1. NbO₄Ru (space group Cmmm, no. 65): r²SCAN average DOS within approximately ±0.2 eV of the Fermi level 0.578 states/eV per atom
2. Br₅ClTl₆ (space group C2/m, no. 12): r²SCAN calculated minimum direct energy gap 2.325 eV
3. α-N₂SZr₂, (11-20) plane strained biaxially by +1.2%: PBEsol ε_⊥ (normal to the (11-20) plane) -1.006 %
4. AlLa₂O₆Sc (space group R-3, no. 148): PBEsol (remark: doubtful) m_e* 2.60 m_e